Calculated properties

monoclinic CaScCuSe3 (P21/m, no. 11), (001)-oriented surface, thickness t = 16.9 Å / DFT-HSE06 / calculated band gap: 1.35 eV